Calculated properties

Crystal	Symmetry	Case	Theory	Result
Zr2AlN MAX phase	-	(10-10) face, 5.6 Å film	DFT-PBE	surface energy γ 1.9 J/m²
ε-titanium hydride	-	(101) face, 5.0 Å film	DFT-PBE	electronic density of states near the Fermi level (within about 0.2 eV) 0.670 states/eV per atom
BaSrHf2Pt4Bi4	R3m	-	r²SCAN+rVV10	electronic density of states near the Fermi level (within about 0.4 eV) 0.244 states/eV per atom
Ge3Bi2Te6	Cm	-	optB88-vdW	electronic density of states near the Fermi level (within about 0.4 eV) 0.201 states/eV per atom
In2GaAlO6	R3	-	SevenNet-l3i5 (machine-learned potential)	Debye temperature ΘD from the average sound velocity 522.9 K
In3Al2AsSb4	Imm2	-	DFT-r2SCAN	atomic volume 31 A^3/atom
Li5TlIn	R3m	(11-20) surface, 4.6 Å film	PET-OMat-S (machine-learned potential)	surface energy γ 0.6 J/m²
In3GaAs2Sb2	Pm	neutral In vacancy (site 2 of 3), 32-atom cell	LAK	electronic density of states near the Fermi level (within about 0.4 eV) 0.197 states/eV per atom
InAlN2	I-42d	(110) face, 8.3 Å film	DFT-PBEsol	conduction band minimum below the vacuum level 4.4 eV
Al2SeS	-	neutral S vacancy in a sheet, 36-atom cell	DFT-PBEsol	distance between the outermost atomic planes 5.085 Å; mean outward NN displacement Δr around the defect -0.214 Å; max. displacement of host atoms 0.254 Å
BiSI (bismuth sulfoiodide)	Pnma	neutral I vacancy, 24-atom cell	DFT-PBE	mean outward NN displacement Δr around the defect -0.076 Å; max. displacement of host atoms 0.167 Å
MgSiO3 (magnesium metasilicate)	C2/m	neutral Mg antisite on the Si site, 30-atom cell	DFT-PBEsol	total magnetic moment per cell 2 Bohr magnetons; largest atomic spin magnetic moment 0.478 Bohr magnetons